Simulation summary

r2SCAN run on BaCa₂SrTe₆Zn₂ (Amm2) finished: cell volume per atom = 32.9 Å³/atom
r2SCAN run on Nb₃Pt₂Ti₃ (Pmm2) finished: ρ(300 K) = 26.0 micro-ohm cm